First-principles data

tetragonal Hg₇Cd₂₄TaTe₃₂ (space group P-42m)
functional: r2SCAN+rVV10
mean atomic volume: 34.8 Å^3/atom

ThGeN (space group P21/m)
functional: r2SCAN meta-GGA
calculated density: 8.63 g/cm³
formation energy with respect to competing phases: -56 meV atom⁻¹
atomisation energy per atom: 6.18 eV/atom
electronic DOS g(EF): 0.35 per eV per atom

Y5Ge4 (space group Cmce)
functional: r2SCAN meta-GGA
calculated density: 5.57 g/cm³
formation energy with respect to competing phases: 10 meV atom⁻¹
atomisation energy per atom: 5.01 eV/atom
electronic DOS g(EF): 0.43 per eV per atom

cubic Pd₃Se₄ (space group Fd-3m), compare: mixture
functional: RPBE
V_RPBE: 22.12 Å^3/atom
RPBE formation energy: -0.223 eV/atom

trigonal In₂Ga₄O₉ (space group P-3c1)
functional: r2SCAN+rVV10
calculated density: 6.85 g/cm³
formation energy with respect to competing phases: 44 meV atom⁻¹
atomisation energy per atom: 4.90 eV/atom

Sc5S7 (space group C2/m), (101) surface
functional: r2SCAN meta-GGA
work function φ: 4.39 eV

rhombohedral Pb₂TeSe (space group R-3m)
functional: HSE06 with spin-orbit coupling where it matters, averaged at 300 K, over all directions
average hole effective mass (HSE06): 0.07 m0

monoclinic As2Se3 (space group P21/c)
functional: DD-r2SCANH with spin-orbit coupling
calculated VBM–CBM gap: 2.17 eV
measured: band gap 2.1 eV (crystalline)

orthorhombic Ho₄OsTe (space group Pnma)
functional: r2SCAN+rVV10
E_form of the lowest-energy stoichiometric antisite pair: 1.81 eV

Sc2In4O9 (space group P-3c1), interstitial N
functional: r2SCAN, against HSE06's band edges
EC − ED: 1.98 eV
acceptor ionisation energy (EA − EV): 2.71 eV
depth of the deepest CTL from the closest band edge: 1.98 eV

Sr5Cu2O8 (space group I4/mmm)
functional: r2SCAN+U
calculated VBM–CBM gap: 0.74 eV

cubic HfNb₂Mo (space group Fm-3m)
functional: r2SCAN meta-GGA
bulk modulus K: 173 GPa

monoclinic MoSbOF₉ (space group P2₁/c)
functional: HSE06 hybrid DFT
calculated VBM–CBM gap: 5.68 eV

orthorhombic TiV₂Ga (space group Cmcm)
functional: DFT (PBEsol)
calculated VBM–CBM gap: 0.00 eV

1T-TiSe₂
functional: rev-vdW-DF2
calculated density: 5.30 g/cm³
formation energy with respect to competing phases: -32 meV atom⁻¹
electronic DOS g(EF): 0.32 per eV per atom
measured: density 5.26 g/cm³ (hexagonal)

hexagonal WCo₃ (space group P-6m2), (11-20) facet
functional: r2SCAN meta-GGA
γ_surf: 2.17 J m-2